Calculated properties

Calculations on neutral Zr on the Sn site in Sn2GaZr5 [C2/c, No. 15] (32-site supercell) with r²SCAN yield a mean outward shift of the defect site's first shell of neighbours of -0.026 Å and a largest shift of a host atom of 0.163 Å.
Calculations on a neutral As vacancy (site 1 of 2) in Ca8As5S [I-4] (28-atom cell) with r²SCAN yield a mean outward shift of the defect site's first shell of neighbours of 0.113 Å and a largest shift of a host atom of 0.172 Å.